Simulation summary

HSE06 on r²SCAN geometries run on low-density a-InGaZnO₄ (ρ = 4.75 g/cm³), O atom (bonded to 1 Ga and 2 Zn; 3.33 Å from the defect) at an O vacancy holding two H (charge 0; as two H on metals; the missing O was bonded to 1 Ga and 2 Zn; nearest metals Ga at 1.8 Å, Zn at 2.0 Å, Zn at 2.8 Å, In at 2.9 Å and Ga at 3.7 Å) (remark: such values missed their lab check; a learned potential made the glass) finished: C_Q (e²qQ/h) of ¹⁷O = 4.70 MHz